DD-r2SCAN run on alpha-quartz silicon(IV) oxide, substitutional phosphorus impurity at the silicon site paired with a missing silicon atom, net spin 1 μB at charge 0 and 0 μB at charge -1, in a metastable form at charge 0 finished: ΔQ (0/-1) = 2.07 amu^½ Å, max. atomic displacement, 0/-1 = 0.17 Å
HSE06 hybrid DFT run on α-aluminum(III) oxide, substitutional copper impurity at the aluminum site, net spin 2 μB at charge 0 and 1 μB at charge -1 finished: ΔQ (0/-1) = 1.41 amu^½ Å, max. atomic displacement, 0/-1 = 0.11 Å
r2SCAN meta-GGA run on elemental silicon (Si), substitutional selenium paired with a nickel interstitial defect, net spin 1 μB at charge +1 and 0 μB at charge 0 finished: ΔQ (+1/0) = 1.09 amu^½ Å, max. atomic displacement, +1/0 = 0.10 Å
r2SCAN meta-GGA run on anatase titanium(IV) oxide, substitutional chromium impurity at the titanium site, net spin 1 μB at charge +3 and 2 μB at charge +2 (remark: the same atoms are lower as another defect; the spin is unsure) finished: ΔQ (+3/+2) = 2.29 amu^½ Å, max. atomic displacement, +3/+2 = 0.13 Å
DD-r2SCAN run on wurtzite GaN (space group P63mc), Li on Ga's site next to interstitial Be, net spin 1 μB at charge +1 and 0 μB at charge 0 (remark: it has rearranged away from the named sites; the same atoms are lower as another defect) finished: ΔQ (+1/0) = 1.97 amu^½ Å, max. atomic displacement, +1/0 = 0.15 Å
HISS run on bixbyite diindium trioxide (space group Ia-3, #206), substitutional osmium impurity at the indium site, on the In site with 6 O neighbours at a mean 2.18 Å, net spin 2 μB at charge +3 and 3 μB at charge +2, in a metastable form at charge +3 finished: ΔQ (+3/+2) = 2.09 amu^½ Å, max. atomic displacement, +3/+2 = 0.12 Å
DD-r2SCAN run on cubic yttrium sesquioxide (space group Ia-3, #206), substitutional antimony impurity at the yttrium site, on the Y site with 6 O neighbours at a mean 2.28 Å, net spin 1 μB at charge -3 and 0 μB at charge -4 (remark: it has rearranged away from the named sites; one charge is never the lowest (negative U); the same atoms are lower as another defect) finished: ΔQ (-3/-4) = 3.05 amu^½ Å, max. atomic displacement, -3/-4 = 0.22 Å
DD-r2SCAN run on monoclinic zirconium(IV) oxide, carbon interstitial defect, net spin 1 μB at charge -3 and 0 μB at charge -4, in a metastable form at charge -3 (remark: one charge is never the lowest (negative U); the same atoms are lower as another defect) finished: ΔQ (-3/-4) = 6.06 amu^½ Å, max. atomic displacement, -3/-4 = 0.48 Å
DD-r2SCAN run on m-hafnium(IV) oxide, substitutional fluorine impurity at the oxygen site paired with a substitutional lutetium impurity at the hafnium site, on the O site with 3 Hf neighbours at a mean 2.08 Å, net spin 0 μB at charge 0 and 1 μB at charge -1 (remark: depends on the cell's size) finished: ΔQ (0/-1) = 2.49 amu^½ Å, max. atomic displacement, 0/-1 = 0.20 Å
HSE06 hybrid DFT run on InGaZnO4 (space group P2/m), Zn on Ga's site next to a vacancy of Ga, with its cations ordered, net spin 4 μB at charge +2 and 3 μB at charge +1 (remark: the same atoms are lower as another defect) finished: ΔQ (+2/+1) = 2.58 amu^½ Å, max. atomic displacement, +2/+1 = 0.14 Å
DD-r2SCAN run on 4H-carborundum, substitutional oxygen impurity at the carbon site paired with a missing carbon atom, on the hexagonal site of C and the quasi-cubic site of C, net spin 1 μB at charge +1 and 0 μB at charge 0 finished: ΔQ (+1/0) = 1.32 amu^½ Å, max. atomic displacement, +1/0 = 0.20 Å
HSE06 hybrid DFT run on cubic boron monoarsenide, hydrogen interstitial defect, net spin 1 μB at charge 0 and 0 μB at charge -1, in a metastable form at charge 0 finished: ΔQ (0/-1) = 1.95 amu^½ Å, max. atomic displacement, 0/-1 = 0.44 Å
r2SCAN meta-GGA run on hafnium zirconate (HfZrO4) (space group Pc, #7), oxygen self-interstitial, net spin 0 μB at charge 0 and 1 μB at charge -1 (remark: one charge is never the lowest (negative U)) finished: ΔQ (0/-1) = 3.63 amu^½ Å, max. atomic displacement, 0/-1 = 0.39 Å
HISS run on wurtzite AlN (space group P63mc), Na on Al's site, net spin 2 μB at charge 0 and 1 μB at charge -1, in a metastable form at charge -1 finished: ΔQ (0/-1) = 1.26 amu^½ Å, max. atomic displacement, 0/-1 = 0.13 Å
HISS run on β-trisilicon tetranitride, substitutional titanium impurity at the silicon site paired with a missing nitrogen atom, on the N site with 3 Si neighbours at a mean 1.73 Å, net spin 0 μB at charge +3 and 1 μB at charge +2, in a metastable form at charge +3 (remark: one charge is never the lowest (negative U)) finished: ΔQ (+3/+2) = 3.14 amu^½ Å, max. atomic displacement, +3/+2 = 0.53 Å
HSE06+D3(BJ) run on an O vacancy near the interface of amorphous SiO2 on monolayer MoS2, 5.5 Å into the amorphous SiO2 from interface 2, at a site bonded to 2 Si (remark: one site in one model; one charge is only metastable; this method missed its lab check; includes rebonding) finished: ΔQ (+1/0) = 9.2 amu^½ Å
r2SCAN meta-GGA run on β-Ga2O3 (space group C2/m), N on O's site next to interstitial H, on the O site with 3 Ga neighbours at a mean 1.91 Å, net spin 1 μB at charge +3 and 0 μB at charge +2, in a metastable form at charge +2 (remark: the pair isn't bound at some charges) finished: ΔQ (+3/+2) = 3.87 amu^½ Å, max. atomic displacement, +3/+2 = 0.39 Å
HISS run on tetragonal SrTiO3 (space group I4/mcm), Au on Ti's site, net spin 1 μB at charge -2 and 0 μB at charge -3 (remark: one charge is never the lowest (negative U); depends on the cell's size; may include a distortion of the host itself) finished: ΔQ (-2/-3) = 15.29 amu^½ Å, max. atomic displacement, -2/-3 = 0.93 Å
HSE06 hybrid DFT run on germanium (Ge), substitutional sulfur paired with the vacancy, net spin 0 μB at charge 0 and 1 μB at charge -1 (remark: the spin is unsure; depends on the cell's size) finished: ΔQ (0/-1) = 2.82 amu^½ Å, max. atomic displacement, 0/-1 = 0.13 Å
HSE06 hybrid DFT run on H interstitial near where Al2SiO5 meets the (0001) face of GaN, 5.0 Å into the amorphous Al2SiO5 from interface 1, the Ga face, (0001), of GaN against Al2SiO5, bonded to 1 O at charge +1, bonded to 1 Si at charge -1 (remark: one site in one model; a metastable level; the H stays a proton, with its electrons on the stack's own atoms; this method missed its lab check; includes rebonding) finished: ΔQ (0/-1) = 9.1 amu^½ Å
HSE06 hybrid DFT run on Zn replacing Si near the interface of an amorphous SiO2 layer on amorphous InGaZnO4, 1.1 Å into the amorphous SiO2 from interface 1, at a site bonded to 4 O (remark: one site in one model; includes a wider rearrangement of the stack; involves a charge at which the stack's own anions bond to each other; not converged with the cell's size; this method missed its lab check; includes rebonding) finished: ΔQ (0/-2) = 24.5 amu^½ Å
HSE06 hybrid DFT run on O interstitial near where Al2O3 meets the (0001) face of GaN, 5.1 Å into the amorphous Al2O3 from interface 2, the N face, (000-1), of GaN against Al2O3, bonded to 2 Al + 1 O at charge 0, bonded to 3 Al at charge -2 (remark: one site in one model; a metastable level; the defect moves or rebonds away from this site; its depth differs with its charge; this method missed its lab check; includes rebonding) finished: ΔQ (0/-1) = 3.3 amu^½ Å
DD-r2SCAN run on HfSiO4 (space group I41/amd), La on Hf's site, net spin 1 μB at charge 0 and 0 μB at charge -1 finished: ΔQ (0/-1) = 3.82 amu^½ Å, max. atomic displacement, 0/-1 = 0.41 Å
HSE06 hybrid DFT run on V_O near the SiO2/polar-face 4H-SiC interface (model 3), 2.7 Å into the amorphous SiO2 from interface 1, the Si face, (0001), of 4H-SiC against SiO2, at a site bonded to 2 Si (remark: one site in one model; a metastable level; this method missed its lab check; includes rebonding) finished: ΔQ (+2/+1) = 5.6 amu^½ Å